Compound & Symmetry & Case & Method & Remark & Result \\
\hline
monoclinic NaAsS$_{2}$ & Cc, No. 9 & P replacing S (PS) (4-fold site), 1/16 substitution & PBEsol & - & net spin moment of the cell 1 μB; largest spin moment on one atom 0.209 μB \\
Th2S2SeH2 & - & Bi substituting for Se in a sheet, 1 in 4 & HSE06 & - & net spin moment of the cell 1 μB; largest spin moment on one atom 0.396 μB \\
hexagonal WSe$_{2}$ & P$\bar{6}$m2, No. 187 & neutral W vacancy (VW) (site 2 of 3), supercell of 36 atoms & PBEsol & doubtful & net spin moment of the cell 0.480 μB; largest spin moment on one atom 0.044 μB \\
chalcopyrite AgInTe$_{2}$ & - & Fe replacing In (FeIn), 1/10 substitution & mBEEF & - & net spin moment of the cell 5.001 μB; largest spin moment on one atom 3.575 μB \\
orthorhombic Ta$_{2}$O$_{5}$ & Cmmm, No. 65 & Pd replacing Ta (PdTa), 1/8 substitution & PBEsol & - & net spin moment of the cell 0.993 μB; largest spin moment on one atom 0.214 μB \\
beta-CuCNS & P6$_3$mc, #186 & boron incorporated on the copper sublattice, sublattice concentration 1/8 & PBEsol & doubtful: the moment doesn't fit the electron count, so bands are partly filled on this k-mesh & net spin moment of the cell 0.935 μB; largest spin moment on one atom 0.088 μB \\
CoHfF6 & R-3 & neutral Hf vacancy, 32-atom cell & r2SCAN & doubtful: the cell isn't fully relaxed & net spin moment of the cell 14.93 μB; largest spin moment on one atom 2.995 μB \\
AgCs$_{2}$NbSe$_{4}$ & Fddd & Ti at the Nb position ($\mathrm{Ti_{Nb}}$), sublattice concentration 1/4 & LDA & doubtful & net spin moment of the cell 0.900 μB \\